Q: What does PBEsol give for the band of the bend of GeH bonded to Ge and two Si (2 modes per cell) at the reacting site after the step SbH3(g) → SbH2* + H* (at the two atoms of one dimer (bare Ge and bare Ge)) on otherwise H-covered Si(001)-2×1 (2.4 nm² cell) (remark: not checked against measurements; the product may have lower forms; rough, from few k-points)?
A: The infrared intensity (per cell, summed over both in-plane directions) is 640 km/mol.